ωB97M(2)//PBE0-D3(BJ) gives the gas-phase reaction ReCp(CO)2(PF3) → ReCp(CO)2 + PF3 (remark: not checked against measurements) a BDE at 298 K of 291.9 kJ mol⁻¹.
r2SCAN-D4//PBE0-D3(BJ) gives the gas-phase reaction SnF4(CO) → SnF4 + CO (remark: not checked against measurements) a BDE at 298 K of 27.9 kJ mol⁻¹.